Simulation summary

LAK ΔSCF on r2SCAN geometries gives an In atom (neighbours O at 2.05, 2.07, 2.21 and 2.25 Å; H at 1.84 Å; nearest metal In at 3.08 Å; 1.84 Å from the defect) at an O vacancy holding one H (charge +1; as H on metal; the missing O was bonded to 2 In and 1 Zn; nearest metals In at 2.0 Å, In at 2.2 Å, Zn at 2.6 Å, Ga at 3.4 Å and Ga at 3.6 Å) in amorphous InGaZnO4 (remark: not checked against measurements; a learned potential made the glass; includes a lasting rearrangement of the glass; without the cell's charged background, about 0.2 eV higher per unit of positive charge) an In 3d chemical shift in binding energy, referenced to the average of all In sites in the defect-free film of 0.49 eV.

rev-vdW-DF2//r2SCAN+rVV10 gives the etch step (*O)3Si(OH) + FNO(g) → (*O)3SiF + OH(NO)(g) (FNO replacing OH) on OH-covered amorphous SiO₂ (4.1 nm⁻²) (reactant-state bonds at one Si centre: r(Si–O) = 1.59/1.61/1.64/1.65 Å, cell area = 1.45 nm²) (remark: r2SCAN+rVV10 missed its lab check on barriers; a lower path may exist; one patch of a glass that a learned potential made; one site of one small amorphous model; the saddle may be that of another motion; the surface is metastable, as it has a lower form) an Ea from the adsorbed state of 0.72 eV, a transition-state energy relative to the separated reactants of 0.23 eV, a reverse activation energy from the adsorbed products of 0.81 eV and a largest cumulative energy rise from any state to a later one on the reaction and desorption pathway of 0.72 eV.

r2SCAN+rVV10 gives the reaction Si-N + H2 → Si-H + H-N of one molecule with one Si-N bond in hydrogenated a-SiCN containing 39 atom % H (Si₃₆N₂₂C₂₈H₅₄ supercell) (one site chosen for a low TS, d(Si–N) = 1.75 Å, neighbors: 2 N + 2 C (attacked Si), 1 H + 2 Si (leaving N), angles to the bond at N = 108°, 115°) (remark: this method missed its lab check on reaction energies; the glass is a bond-switching model; the attacked bond doesn't fully break) a free energy change of the reaction at 25 °C with every gaseous species at 1 bar of 1.46 eV, a free energy change of the reaction at 400 °C with every gaseous species at 1 bar of 1.96 eV and a free energy change of the reaction at 900 °C with every gaseous species at 1 bar of 2.66 eV.

ωB97X-D3(BJ) predicts that gaseous Hf(NEt2)3⁺ (singlet, rearranged, cation of: tris(diethylamido)hafnium) has a net atomic charge of hafnium in the Hirshfeld scheme of 0.70 e.

r2SCAN on r2SCAN+rVV10 geometries predicts that a surface Ge atom (bonded to 3 Ge, and to N of the adsorbate; 0.5 Å below the adsorbate-free surface's top heavy atom) beside intact adsorbed SiMe3(NMe2) on bare Ge(100), with buckled dimers (p(2×2)) (coverage 0.78 per nm²) has a Bader effective charge of germanium in the ground state of 0.24 e and a Bader charge on Ge in the core-hole state, including the charge of the hole of 0.03 e.

r2SCAN meta-GGA gives Pd (Fm3̄m) (stretched along [110], otherwise unconstrained) (remark: a lower, probably false magnetic state was set aside; run without spin, though a magnetic state lies lower at the highest stress) a lateral strain in the [001] direction at 1% elongation of -0.8 %, a lateral strain in the [001] direction at 2.5% elongation of -2.1 %, a lateral strain in the [001] direction at 3.8% elongation of -3.4 %, a lateral strain in the [001] direction at 4.4% elongation of -4.2 %, a lateral strain in the [001] direction at 5% elongation of -4.9 % and a lateral strain in the [001] direction at 7.5% elongation of -7.4 %.

r2SCAN on r2SCAN+rVV10 geometries gives a surface Mo atom (bonded to 2 O and 10 Mo, and to O of the adsorbate; 1.1 Å below the adsorbate-free surface's top heavy atom) beside intact adsorbed Hf(OMe)4 on p(2×1)-O/Mo(110) (0.5 ML, threefold hollow) (θ = 0.89 nm⁻²) a Bader effective charge of molybdenum in the ground state of 0.63 e and a Bader charge on Mo in the core-hole state, including the charge of the hole of 0.17 e.

HSE06 + Boltzmann transport with a constant mean free path gives TiNiGe (Pnma) (r2SCAN cell and atomic positions, with c > a > b) (remark: the same calculation in r2SCAN missed its lab check; its Fermi surface is small, so slight doping could change this greatly; so anisotropic that a polycrystal's value can lie far from the mean) a Hall carrier density at 295 K from the absolute value of the average Hall coefficient of 0.231 ×10²² cm⁻³ and a 295 K Hall mobility per nm of MFP of 1.69 cm² V⁻¹ s⁻¹.

PBEsol (partly with r2SCAN force constants) + T-matrix and Boltzmann transport gives molybdenum at the aluminum position (Mo_Al) in zincblende AlAs (defect conc. 1E20/cm3, q = +1, 2 unpaired e⁻, excl. free-carrier scattering) (remark: the same calculation in r2SCAN missed its lab check on dopants that give free carriers; the defect's scattering is probably a little low; leaves out scattering by the defect's spin or reorientation) a drop in κ_lat at T = 300 K of 53 % and an increase in thermal resistivity at 300 K of 16 m K/kW.

r2SCAN with a full core hole predicts that an O atom (neighbours Ga at 1.87 Å (which has 4 O), In at 2.15 Å (6 O), In at 2.19 Å (6 O); 3.26 Å from the defect) at an O vacancy (charge +2; the missing O was bonded to 1 In and 2 Ga; nearest metals Ga at 1.8 Å, In at 2.3 Å, Ga at 2.7 Å, Ga at 2.8 Å and In at 3.2 Å) in amorphous In-Ga mixed oxide with a molar In-to-Ga ratio of 1:1 (smeared by 1 eV, energy axis anchored to the peak position measured for ZnO) (remark: not checked against measurements; a learned potential made the glass; includes a lasting rearrangement of the glass) has an O K-edge absorption cross section at the 1st of 2 peaks of 0.90 Mb and a σ_peak (O K-edge, 2nd of 2 peaks) of 0.85 Mb.

r2SCAN+rVV10 gives a substrate-free HfO₂ film with a thickness of 8 cation layers, cut parallel to the (101) plane of the polar Pca21 crystal ([001] polar axis, added O coverage of 1 per 36 Å² on each face, bound as peroxide) (remark: not checked against measurements; it may have no barrier to the lower form; only metastable; the k-mesh can miss a band edge) an ionization energy I at the face with positive polarization charge of 4.84 eV, an ionization potential (IP) of the negative polar face of 7.00 eV, an electron affinity χ of the positively poled surface of 2.57 eV, an EA (negative polar face) of 4.73 eV and a calculated electronic band gap (counting any surface states) of 2.27 eV.

ωB97X-D3(BJ) gives the silyl-transfer reaction Rh(CH₂CHCH₂)₃ + SiH₄ → Rh(CH₂CHCH₂)₂(SiH₃) + CH₃CHCH₂ in the gas phase a Rh–C interatomic distance for the bond that reacts in the first reactant of 2.13 Å, a Rh-C Mayer BO (reacting bond, reactant 1) of 1.77, a Hirshfeld charge q_Rh in reactant 1 of 0.39 e, a separation between the H and Si atoms of the second reactant's reacting bond of 1.48 Å and a Mayer bond order of the reacting H-Si bond in the second reactant of 0.96.

r2SCAN+rVV10 predicts that a single copper adatom on W(110) whose surface layer is a quarter Mg (remark: not checked against measurements; the added element's arrangement is assumed) has an adatom migration barrier for hopping in the most favorable direction of 0.835 eV.

r2SCAN meta-GGA gives (Y, Nb) co-doped monoclinic Hf₀.₅Zr₀.₅O₂ (P21/c) with 12.5% Y and 12.5% Nb on the cation sites (unstressed, disorder represented by a single Hf₁₂Zr₁₂Y₄Nb₄O₆₄ quasirandom cell) (remark: not checked against measurements) a mean optical dielectric constant of 4.81.

r2SCAN on r2SCAN+rVV10 geometries predicts that an N atom (in C2H6N; bonded to 2 C, and to Si of the surface) of reacted Sn(NMe2)4 (split into C6H18N3Sn (on Ge) and C2H6N (on Si)) on (2×1)-reconstructed Si₀.₅Ge₀.₅(100) with each dimer atom capped by a single H (θ = 0.82 nm⁻²) (remark: one random arrangement of the alloy; other products may be lower) has a Bader effective charge of nitrogen in the ground state of -1.56 e, a Bader charge on N in the core-hole state, including the charge of the hole of -1.34 e and a number of electrons gained by the adsorbate on core-hole formation from Bader analysis, which overestimates the charge transfer of 0.19.

r2SCAN + T-matrix and Boltzmann transport predicts that antimony at the aluminum position (Sb_Al) in alpha-Al₂O₃ (R3̄c) (direction-averaged value for charge-neutral defects) (remark: this method missed its lab check; may not be converged in the phonon mesh) has a lattice heat conductivity for 1 × 10¹⁷ defects per cubic centimetre at 300 K of 39.5 W/mK, a 300 K lattice thermal conductivity at a defect density of 1E18 cm-3 of 39.2 W/mK, a lattice thermal conductivity at 300 K for a defect concentration of 1 × 10¹⁹ cm⁻³ of 36.7 W/mK, a κph (T = 300 K, N_def = 1 × 10²⁰ cm⁻³) of 26.7 W/mK and a κL at 300 K with 1 × 10²¹ defects/cm³ of 12.1 W/mK.

harmonic transition-state theory on RPBE//rev-vdW-DF2 predicts that the reaction CCHCHCCHCO* → CHCCHCHC* + CO* on Ir(111) has a log₁₀ of the forward rate constant kf (s⁻¹) at 200 °C of 10.8, a log₁₀ of the forward rate constant kf (s⁻¹) at 300 °C of 11.3, a log₁₀ of the forward rate constant kf (s⁻¹) at 400 °C of 11.7 and a log10 of the reverse reaction rate per site in s⁻¹ at unit coverages and 300 °C of -0.5.

HSE06 + transition-state theory with r2SCAN prefactors predicts that an O vacancy in amorphous In-Zn oxide (In:Zn = 1:2) (mean over samples) (remark: a learned potential made the glass; not checked against measurements) has a log D (base 10, D in cm²/s) at 100 °C with EF pinned at the CBM and trapping in the 0 charge state of -17.5, a log D (base 10, D in cm²/s) at 200 °C with EF pinned at the CBM and trapping in the 0 charge state of -14.0, a log D (base 10, D in cm²/s) at 300 °C with EF pinned at the CBM and trapping in the 0 charge state of -11.8 and a log D (base 10, D in cm²/s) at 400 °C with EF pinned at the CBM and trapping in the 0 charge state of -10.3.

HSE06 on r2SCAN geometries predicts that a Zn atom (bonded to 3 O at 1.84 to 1.90 Å) in amorphous Ga-Zn mixed oxide with a molar Ga-to-Zn ratio of 2:1 (pristine structure from quench run 2) (remark: such values missed their lab check; a learned potential made the glass) has a ⁶⁷Zn quadrupolar coupling constant C_Q of 61.8 MHz.

one-shot HSE06 on r2SCAN+rVV10 orbitals and geometries predicts that a substrate-free ZrO₂ film with a thickness of 6 cation layers, cut parallel to the (001) plane of the polar Pca21 crystal (polar c axis, 2 HCl adsorbed on each surface per 27 Å² cell, surfaces labeled by the as-cut polarization) (remark: not checked against measurements; the film left that phase as it relaxed, and what it became depends on the search; rough, as the bare film leaves this phase) has a mean HCl uptake energy per molecule, relative to the adsorbate-free film (negative if downhill) of -1.293 eV.

ωB97M-V without VV10//ωB97X-D3(BJ) gives gaseous RuCl3(NH2) (name: amidotrichlororuthenium) a dipole moment of 4.40 D.

r2SCAN+SOC + Boltzmann transport with a constant mean free path gives CsAuCl₃ (Pm3̄m) (after r2SCAN structural relaxation) (remark: not checked against measurements; without dispersion, so weakly bound layers or chains may lie too far apart) a transverse ordinary magnetoresistance Δρ/ρ0 (three-axis mean, B × mean free path = 100 T·nm) of 0.47 %, a transverse ordinary magnetoresistance Δρ/ρ0 (three-axis mean, B × mean free path = 1000 T·nm) of 21 %, an ordinary (orbital) longitudinal magnetoresistance averaged over three axes at a field–mean-free-path product of 100 T nm of 0.15 % and an ordinary (orbital) longitudinal magnetoresistance averaged over three axes at a field–mean-free-path product of 1000 T nm of 2.8 %.

ωB97M(2) with measured sublimation enthalpies and rev-vdW-DF2's formation energy of the solid predicts that the reaction Ta((CH3)3CN)(N(CH3)2)3(g) + 2 SiH4(g) → TaSi2(s) + CH3C(CH2)CH3(g) + 2 CH3NCH2(g) + 2 HCN(g) + 15/2 H2(g) (remark: the same calculation in ωB97M-V missed its lab check) has a ΔrH(298 K) of 5.55 eV.

As measured, Pt2Al3 (P-3m1) has a = 4.209 Å (hexagonal). RPBE predicts that Pt₂Al₃ (P3̄m1) has a lattice constant a of 4.2645 Å and a lattice parameter c of 5.2654 Å.

DFT-LDA predicts that HfO₂ (polar orthorhombic, No. 29) doped with Sc on 3.12% of cation sites and F on 1.56% of anion sites (σ = 0, Hf₃₁ScO₆₃F SQS (one configuration), homogeneous P reversal through Pbcm, O anions traversing the metal planes) (remark: not checked against measurements) has a polarisation switching barrier of 162.2 meV per formula unit, an energy of the switched state relative to the initial state, with the dopant sites unchanged of 0.0 meV per formula unit and a spontaneous polarisation along c, taken as half the switched charge of 66.6 μC/cm².

r2SCAN+rVV10//rev-vdW-DF2 predicts that SiClI₃* → SiI₃* + Cl* on the Si-terminated C54-TiSi₂(111) surface (remark: not checked against measurements) has a ΔE of reaction with adsorbates at infinite separation of -0.89 eV.

rev-vdW-DF2 gives C₆H₆ adlayer on Si-terminated Mo₅Si₃(110) (1.68 nm² surface supercell) a work function of the adsorbate-covered surface at 2.4 per nm² of 4.53 eV, a mean Bader charge per adsorbate at 2.4 per nm² of -0.02 e, a work function of the adsorbate-covered surface at 3.0 per nm² of 4.19 eV, a mean Bader charge per adsorbate at 3.0 per nm² of -0.59 e, a work function of the adsorbate-covered surface at 3.6 per nm² of 4.32 eV and a mean Bader charge per adsorbate at 3.6 per nm² of -0.25 e.

rev-vdW-DF2 predicts that the reaction Ru(tmm)(CO)3* → Ru(tmm)(CO)2* + CO* on Al-terminated RuAl(100) (tmm: trimethylenemethane) (remark: this method missed its lab check; DFT didn't follow the whole path) has an Ea from the adsorbed reactant of 0.36 eV and a saddle-point energy with respect to the gaseous reactant of -1.17 eV.

LC-ωPBE-D3(BJ)/SMD//B3LYP-D4 with no outer waters predicts that the reduction half-reaction [Ti(OH)₃(H₂O)₃]⁺ + H⁺ + e⁻ ⇌ [Ti(OH)₂(H₂O)₄]⁺ in aqueous solution (remark: the same calculation in ωB97M-V/SMD missed its lab check; the method's mean absolute error on like measurements is 0.44 V) has a standard electrode potential vs SHE of 0.03 V.

PBE0-D3(BJ)//ωB97X-D3(BJ) predicts that the gas-phase abstraction Ir(EtCp)(chd) + H → Ir(cyclo[C(CH2CH2)CHCHCHCH])(chd) + H2 (chd: 1,3-cyclohexadiene) (remark: the same calculation in ωB97M-V missed its lab check on activation energies) has an activation enthalpy at 298 K relative to the separated reactants on the doublet surface of 26.1 kJ/mol.

PBE0-D3(BJ)/SMD//B3LYP-D4 with no outer waters predicts that the aqueous conversion of [Zr(C3H2O4)(OH)2(H2O)3] (distorted pentagonal bipyramidal, singlet, ligand bound by 2 carboxyl O) to [Zr(C3H2O4)(OH)2(H2O)2] (octahedral, singlet, ligand bound by 2 carboxyl O) (balanced by liquid water; ligand, in any protonation state: malonate) (remark: not checked against measurements) has a standard free energy change ΔG° at 25 °C of -13.6 kJ/mol.

r2SCAN+rVV10 with HSE06 band edges gives yttrium at the molybdenum position (Y_Mo) in molybdenite (MoS₂) (P6₃/mmc) (remark: less sure for a partly filled d or f shell; the carriers may be the host's own; this method missed its lab check) a (0/−1) level relative to the valence band maximum of 0.17 eV, a (0/−1) level's depth below the conduction band minimum of 1.31 eV, a (−1/−2) level relative to the valence band maximum of 0.92 eV and a (−1/−2) level's depth below the conduction band minimum of 0.55 eV.